DFT results

DFT (r2SCAN) predicts that the (1 0 3) surface of DyRh₂Si₂ (dysprosium rhodium silicide) (space group No. 129) has a surface energy of 1.7 J/m2.
DFT (r2SCAN) gives the (010) surface of YSbO4 (space group P-1) a surface energy of 1.4 J/m2.
Meep, on r2SCAN predicts that BaCu4As3 (space group P4/mmm) has a wire-grid extinction ratio at 365 nm of 20.0 dB and a wire-grid transmittance at 365 nm of 69 %.
hybrid DFT (HSE06) predicts that Y₃ScO₆ (yttrium scandium oxide) (space group No. 206) has a magnetic moment of 0.0 μB/atom.
r2SCAN, with independent particles gives Sm-type thulium a film's extinction coefficient k at 365 nm of 2.80 and a film's refractive index n at 365 nm of 1.73.
PBEsol, quasi-harmonic to first order gives BaZnSbF (space group No. 129) a mean linear thermal expansion at 300 K by PBEsol of 17.8 10⁻⁶/K, a mean linear thermal expansion from 300 to 1000 K by PBEsol of 18.3 10⁻⁶/K, a mean Grüneisen parameter at 300 K by PBEsol of 1.39 and a thermal pressure coefficient at 300 K by PBEsol of 2.37 MPa/K.
DFT (r2SCAN) gives Li₂FeSiO₄ (lithium iron orthosilicate) (space group No. 31) a density of 3.29 g/cm³, an energy above competing phases of 35 meV/atom and a cohesive energy of 5.36 eV/atom.
MPB, on r2SCAN with the gap of HSE06 predicts that LiNb₃O₈ (lithium triniobate) (space group No. 14) has a shortest wavelength at which a waveguide's dispersion is anomalous of 620 nm.
hybrid DFT (HSE06) predicts that MgHfO₃ (magnesium hafnate) (space group No. 148) has a computed least direct gap of 6.78 eV.
hybrid DFT (HSE06) gives chalcopyrite ZnSnP2 (space group I-42d) a least vertical distance from the electrons' band to the next, near its edge, in HSE06, up to 5 eV of 0.25 eV.
DFT (r2SCAN) predicts that the (311) surface of MgAg2Sn (space group Fm-3m) (remark: perhaps lowered by a distortion) has a surface energy of 0.5 J/m2.
Boltzmann equation in the hybrid HSE06 gives CdPo (cadmium polonide) (space group No. 216) (temperature: 300) a mean lattice thermal conductivity at 300 K by the Boltzmann equation in HSE06 of 4.06 W/(m K), a lattice thermal conductivity in its worst direction at 300 K by the Boltzmann equation in HSE06 of 4.06 W/(m K), a ratio of the best direction's lattice thermal conductivity to the worst's at 300 K by the Boltzmann equation in HSE06 of 1.00, a mean width of the phonons, as a share of their frequency, at 300 K by the Boltzmann equation in HSE06 of 2.60 % and a share of the lattice thermal conductivity that is tunnelling between modes at 300 K by the Boltzmann equation in HSE06 of 2.00 %.
r2SCAN+U gives Al₂Mo₃O₁₂ (aluminium molybdate) (space group No. 60) a formation energy of -2.4 eV/atom.
DFT (r2SCAN) predicts that intermetallic MgNi₄Al₃ (space group No. 166) has a density of 5.81 g/cm³, an energy above competing phases of 12 meV/atom, a cohesive energy of 4.43 eV/atom and a states at Fermi level of 0.45 per eV per atom.
DFT (r2SCAN) gives CaSn₂O₄ (calcium tin oxide) (space group No. 74) a volume of 15 Å³/atom.
DFT (r2SCAN) predicts that intermetallic SmFeAl₄ (space group No. 51) has a bulk modulus of 90 GPa.